Simulation summary

TaRu3 (No. 221) was studied in r²SCAN, where its free-carrier plasma frequency equals 8.0 eV, its rms electron speed at EF equals 0.61 ×10⁶ m/s, its density of states at the Fermi level for both spins equals 0.97 per eV per atom, its Eliashberg coupling constant λ equals 0.76, its transport e-ph coupling strength (λtr) equals 0.75 and its phonon energy at which the cumulative transport electron-phonon coupling reaches half its total equals 17 meV.
Within r²SCAN, Ruddlesden–Popper LiLaTiO4 (evaluated at temperature T = 300 K) is found to have a lattice thermal conductivity along the a axis of 7.1 W/m·K, a κL,b of 7.1 W/m·K and a lattice part of the thermal conductivity along c of 4.7 W/m·K.
PTeO5 (Pnma) was studied in r²SCAN, where its D(EF) with spin-orbit interaction equals 0.09 per eV per atom.
Within r²SCAN+rVV10, Pb2CdO2Br2 (C2/m) (at 600 K) is found to have a lattice thermal conductivity along the a axis of 1.2 W/m·K, a κL,b of 1.5 W/m·K and a lattice part of the thermal conductivity along c of 0.78 W/m·K.
Within HSE06 + spin-orbit coupling, holes in the valence band of CaMgS2 (No. 166) is found to have a Seebeck coefficient at 300 K and a carrier concentration of 1e+18 cm⁻³ of 468 μV K⁻¹, a Seebeck coefficient at 300 K and a carrier concentration of 1e+19 cm⁻³ of 276 μV K⁻¹, a Seebeck coefficient at 300 K and a carrier concentration of 1e+20 cm⁻³ of 130 μV K⁻¹ and a Seebeck coefficient at 300 K and a carrier concentration of 1e+21 cm⁻³ of 64 μV K⁻¹.
Within r²SCAN, TiW3 (No. 123) is found to have a highest lattice vibrational frequency of 305 cm-1, a DOS-weighted average phonon frequency ωav of 177 cm-1, a ΘD from the first moment of the phonon DOS of 340 K, a largest frequency gap in the phonon band structure of 0 cm-1, a ZPVE of 32.9 meV per atom and a constant-volume specific heat capacity at 298 K of 0.156 J g⁻¹ K⁻¹.
Within r²SCAN, Ba2Nb6O15(TeO3)2 (No. 12) is found to have a first-neighbor distance r(Nb–O) of 1.84 Å, a first-neighbor distance r(Te–O) of 1.88 Å and a first-neighbor distance r(Ba–O) of 2.80 Å.
Within r²SCAN, SrHg2F8 (No. 97) is found to have a constant-volume specific heat capacity at 298 K of 0.380 J g⁻¹ K⁻¹.
Electrons in RhTaO4 (I41md) was studied in r²SCAN + spin-orbit coupling (remark: The undoped crystal's own electrons and holes change the coefficient by 10 μV/K or more up to 10¹⁸ per cm³ at 900 K, and the second set's often at heavier doping and lower temperature too. Those values hang on the gap, and on giving electrons and holes the same relaxation time. r2SCAN usually makes a gap too narrow. HSE06 gives these bands a gap of 2.72 eV), where its Seebeck coefficient at 900 K and a carrier concentration of 1e+18 cm⁻³ equals -688 μV K⁻¹, its Seebeck coefficient at 900 K and a carrier concentration of 1e+19 cm⁻³ equals -591 μV K⁻¹, its Seebeck coefficient at 900 K and a carrier concentration of 1e+20 cm⁻³ equals -394 μV K⁻¹ and its Seebeck coefficient at 900 K and a carrier concentration of 1e+21 cm⁻³ equals -201 μV K⁻¹.
LaOS (No. 64) (evaluated at temperature T = 300 K) was studied in r²SCAN, where its third- to second-order force ratio F3/F2 in percent at classical thermal displacements equals 16, its percent 4-phonon contribution to τ⁻¹ of heat-carrying phonons equals 5 and its coherences' conductivity κC as a percentage of total lattice thermal conductivity equals 4.
Within PBEsol + spin-orbit coupling, SrPt3Al2 (No. 191) is found to have a free-carrier plasma frequency of 5.0 eV, an rms electron speed at EF of 0.82 ×10⁶ m/s, a density of states at the Fermi level for both spins of 0.25 per eV per atom, an Eliashberg coupling constant λ of 0.26, a transport e-ph coupling strength (λtr) of 0.31 and a phonon energy at which the cumulative transport electron-phonon coupling reaches half its total of 9.9 meV.
Within r²SCAN, double perovskite Sr2YBiO6 (evaluated at temperature T = 600 K) is found to have a median free path ℓ of the phonons that carry heat of 20 nm, a median velocity of the phonons responsible for heat conduction of 2.9 km s⁻¹ and a median τ of heat-carrying phonons of 5.3 ps.